Ge–As–Te–Se glass (18 at.% Ge, 11 at.% As, 53 at.% Te and 18 at.% Se)
functional: r²SCAN+rVV10
remark: a learned potential made the glass
mass density: 5.141 g/cm3
Young's modulus: 19.240 GPa
average coordination number Z: 2.517
average distance between bonded atoms: 2.605 angstrom
formation energy: 0.018 eV per atom

Si-Al-Ti-O-N glass (cation ratio Si:Al:Ti = 73:22:5, N/(N+O) = 0.24)
functional: a learned potential
mass density: 2.617 g/cm3
number density (ρN): 76.975 atoms/nm³
average cation coordination: 4.078

amorphous Si37La36Hf27 oxide
functional: r²SCAN+rVV10
remark: a learned potential made the glass
mass density: 5.76 g/cm3

glassy Co–Nb–Al (81 at.% Co, 14 at.% Nb and 5 at.% Al)
functional: DFT-r2SCAN
remark: a learned potential made the glass
mass density: 8.556 g/cm3
average coordination number Z: 12.42
average distance between bonded atoms: 2.578 angstrom
formation energy: 0.065 eV per atom